Calculated properties

r²SCAN run on strontium neodymium silver sulfide (SrNdAgS₃) [C2/m] (remark: 4f levels left out) finished: distance to the convex hull = 9 meV per atom, ρ = 4.93 g cm⁻³
r²SCAN run on lithium magnesium aluminum hydride (LiMgAlH₆) [P321] finished: average electron effective mass = 0.42 m_0
r²SCAN run on EuPdIn [P-62m] finished: minimum palladium–indium bond distance d_min = 2.83 Å, minimum europium–palladium bond distance d_min = 3.11 Å
r²SCAN run on barium calcium fluoride (BaCaF₅) [Pmmm] finished: number of electrons in occupied 5p states per Ba atom = 5.9, band center ε_5p − EF of occupied Ba states = -8.51 eV, number of electrons in occupied 2p states per F atom = 5.7, band center ε_2p − EF of occupied F states = -1.51 eV
r2SCAN+rVV10 run on Cd₂Mg₂TeSe₃ [C2] finished: main component Vzz of the EFG tensor at Te = -11.0 ×10²¹ V/m², tellurium electric field gradient (EFG) asymmetry parameter = 0.86
r2SCAN+rVV10 run on C₈H₂Cu₂N₁₂O [C2/c] finished: effective mass mn* for electrons 11° away from [101̄] = 3.0 m_0, electron effective mass in a direction tilted 32 degrees from the perpendicular to the ab plane = 7.1 m_0, electron effective mass along b = 9.1 m_0
r²SCAN run on Zr4AuC2Bi [P-6m2] finished: imaginary dielectric function ε2 (interband only) at 0.5 eV = 102, imaginary dielectric function ε2 (interband only) at 0.75 eV = 51, imaginary dielectric function ε2 (interband only) at 1 eV = 36, imaginary dielectric function ε2 (interband only) at 1.25 eV = 23, imaginary dielectric function ε2 (interband only) at 1.5 eV = 19, imaginary dielectric function ε2 (interband only) at 2 eV = 18
r²SCAN run on PtZn₃Nd₄Ba₄O₁₅ [P6₃mc] (remark: 4f levels left out) finished: calculated electronic band gap = 2.99 eV
r2SCAN + spin-orbit coupling run on Rb₂TeSe₄ [C2/m] finished: valence-band spin-splitting energy = 0.00 meV, valence-band spin-splitting constant = 0.00 eV Å, conduction-electron spin splitting = 0.00 meV, spin-splitting parameter α of the conduction band = 0.00 eV Å
r2SCAN+U+rVV10 run on nickel plutonium bromide (NiPuBr₆) [C2/m] finished: average electron effective mass = 17.00 m_0
r2SCAN+rVV10 run on aluminum americium bromide (Al₂AmBr₈) [P2/c] finished: mean atoms-in-molecules (AIM) charge on Al = 2.36 e, mean atoms-in-molecules (AIM) charge on Am = 1.51 e, mean atoms-in-molecules (AIM) charge on Br = -0.78 e
r²SCAN run on calcium nickel arsenide (CaNiAs) [P6̄m2] finished: spectral reflectance R(λ) at 450 nm = 42 %, spectral reflectance R(λ) at 550 nm = 38 %, spectral reflectance R(λ) at 633 nm = 54 %, spectral reflectance R(λ) at 650 nm = 55 %
r²SCAN run on potassium iridium platinum germanide (KIrPtGe₂) [I4̄m2], recoil-free γ-ray resonance absorption by iridium-193 finished: Ir isomer shift relative to Ir metal = -0.41 mm/s
HSE run on Zn2CoTa2O8 [C2/c] finished: magnitude of the largest Co magnetic moment within atomic spheres = 2.64 μ_B
r2SCAN+rVV10 run on rubidium thallium silver chloride (RbTlAg₂Cl₄) [I222] finished: minimum silver–chlorine bond distance d_min = 2.40 Å, minimum thallium–chlorine bond distance d_min = 3.20 Å, minimum rubidium–chlorine bond distance d_min = 3.24 Å
r²SCAN run on cobalt tantalum selenide (Co₂Ta₁₁Se₈) [Pnnm] finished: elastic tensor component C44 = 52.6 GPa, elastic tensor component C55 = 43.4 GPa, elastic tensor component C66 = 54.7 GPa
r2SCAN+rVV10 shifted to the HSE06 gap run on Ba₈P₅H [I4̄] finished: ordinary index no at 589 nm (E ⊥ c) = 3.56, refractive index nc at 589 nm = 4.00
r²SCAN run on intermetallic Sr₂Zn₃In₄Sn [P4̄m2] finished: orbital-resolved DOS at EF for Sr 4d (eV⁻¹ per Sr atom) = 0.27, orbital-resolved DOS at EF for Zn 3d (eV⁻¹ per Zn atom) = 0.007, orbital-resolved DOS at EF for In 5s (eV⁻¹ per In atom) = 0.032, orbital-resolved DOS at EF for In 5p (eV⁻¹ per In atom) = 0.29, orbital-resolved DOS at EF for Sn 5s (eV⁻¹ per Sn atom) = 0.055, orbital-resolved DOS at EF for Sn 5p (eV⁻¹ per Sn atom) = 0.20
r2SCAN+rVV10 run on UI₃Cl [C2/m] finished: distance to the convex hull = 10 meV per atom, E_coh = 3.67 eV/atom, ρ = 5.67 g cm⁻³, SOC-corrected formation energy = -1.323 eV/atom
r²SCAN run on zirconium rhodium nitride (Zr₄RhN₂) [Cmcm] finished: minimum zirconium–nitrogen bond distance d_min = 2.27 Å, minimum zirconium–rhodium bond distance d_min = 2.62 Å
r²SCAN run on ZrHfSi₂O₈ [I4̄m2] finished: elastic tensor component C11 = 432 GPa, elastic tensor component C12 = 67.5 GPa, elastic tensor component C13 = 155 GPa, elastic tensor component C33 = 490 GPa, elastic tensor component C44 = 113 GPa, elastic tensor component C66 = 51.3 GPa
r²SCAN run on NaAlGe2O6 [C2/c] finished: average Bader volume per Na atom = 8.2 Å³, average Bader volume per Al atom = 3.6 Å³, average Bader volume per Ge atom = 7.7 Å³, average Bader volume per O atom = 17.1 Å³
r²SCAN run on CaCu2Ga5 [Immm] finished: heat of formation = -0.28 eV/atom
r²SCAN run on intermetallic YMg₂Au₈ [C2/m] finished: L* = 87, a* value = -2, color parameter b* = 8, CIE 1976 a,b chroma = 8